DFT results

* Ni3S2, (10-11) film, about 8 Å thick: PBE density of electronic states g(E) within roughly 0.2 eV on either side of the Fermi level 0.604 states/eV per atom
* lithium indium sulfide (LiInS2) [R3m], (11-20)-oriented surface, 7.5 Å thick: PBE+D3 electron affinity 3.9 eV
* Al4GeO8 (001) [C2/m], 22.8 Å thick: PBE electron affinity 4.6 eV
* ZrTiO4 [P21], (001) surface, 15.4 Å film: r2SCAN electron affinity 1.4 eV
* Ge2SbScSe5 [P3m1], Se-site Cl (next to 3 Sc), Cl doping level: 20%: r²SCAN+rVV10 (remark: doubtful: two programs disagree under rev-vdW-DF2) volume change per atom 7.763 %
* ferroelectric LN [R3c], Nb-site Ta, on 1 of 8 sublattice sites: PBEsol length of lattice vector a 5.134 Å, unit-cell edge length c 13.81 Å, mean distance between the dopant and its 6 nearest neighbours 1.995 Å, volume change per atom 0.013 %
* ordered W0.5Mo0.5O2 [Cm], 2D sheet, 1 ML: PBE ionisation energy 6.7 eV
* Br3CsI3RbS [R3m]: PET-MAD-S 1.6 (machine-learned potential) incompressibility 11 GPa